Q: What does PBEsol (partly with r2SCAN force constants) + T-matrix and Boltzmann transport give for Be on Ga's site in ZnInGaO4 (R3m) (ordered model, charge -1, no free-carrier scattering, 1e20 defects/cm³) (remark: the same calculation in r2SCAN missed its lab check on dopants that give free carriers; the real, disordered material conducts heat much less well)?
A: The avg. phonon-defect scattering rate (ΔM only, f = 1.5 THz) is 0.39 ns⁻¹.